Simulation summary

1. aqueous cleavage of the Si-O bond of Si(OH)-O at a corner of the cube Si8O12, whose other corners bear H (a cluster model of SiO2) by HF with H3O⁺, explicit solvation by 3 extra waters, 1 molar etchant in preassociated form, associative channel: r²SCAN-D4/SMD//B3LYP-D4 (remark: this method missed its lab check; in ωB97M-V/SMD it lies below a neighboring minimum, so is no barrier from that side) Gibbs energy of the Si–O cleavage/H-transfer transition state TS2 at 25 °C relative to the reactants at infinite separation 60.5 kJ mol⁻¹